DFT results

WC predicts that the 4H-metallic silver (0001) surface (P6_3/mmc, #194) (7.3 Å thick) has a density of states within about 0.2 eV of the Fermi level of 0.306 states/eV per atom.
LDA gives the Heusler Co2MnSb (110) surface (Fm-3m, #225) (4.2 Å thick) a density of states within about 0.2 eV of the Fermi level of 1.309 states/eV per atom, a spin polarisation near the Fermi level of -24.75 % and a largest spin moment on one atom of 3.812 μB.
PBE predicts that C54 TiSi2 (Fddd) has a density of states within about 0.2 eV of the Fermi level of 0.376 states/eV per atom.
PBE gives the MoTi (010) surface (Cmmm, #65) (7.0 Å thick) a density of states within about 0.2 eV of the Fermi level of 1.286 states/eV per atom.
revPBE gives the L12 Zn3Ti (111) surface (Pm-3m, #221) (8.9 Å thick) a density of states within about 0.2 eV of the Fermi level of 0.905 states/eV per atom.
PBEsol gives the CoFe5 (010) surface (Cmmm, #65) (12.0 Å thick) a density of states within about 0.2 eV of the Fermi level of 0.819 states/eV per atom, a spin polarisation near the Fermi level of -2.56 % and a largest spin moment on one atom of 2.594 μB.
PBE gives NbPSe (Immm, #71) a density of states within about 0.2 eV of the Fermi level of 0.465 states/eV per atom.
PBE gives SnInAu (R-3m, #166) a density of states within about 0.2 eV of the Fermi level of 0.363 states/eV per atom.
PBE gives the NiPd2IrGe2 (001) surface (P-4m2, #115) (6.4 Å thick) a density of states within about 0.2 eV of the Fermi level of 0.695 states/eV per atom.
PBE predicts that the B2 iron rhodium (110) surface (Pm-3m, #221) (8.5 Å thick) has a density of states within about 0.2 eV of the Fermi level of 0.862 states/eV per atom, a spin polarisation near the Fermi level of -62.76 % and a largest spin moment on one atom of 3.212 μB.
PBEsol gives NiBe (Pm-3m, #221) a density of states within about 0.2 eV of the Fermi level of 0.482 states/eV per atom and a mean Fermi velocity of 4.303 10⁵ m/s.
PBEsol predicts that the (11-20) surface of SrLa (P-6m2) (7.7 Å film) has a density of states within about 0.2 eV of the Fermi level of 1.884 states/eV per atom.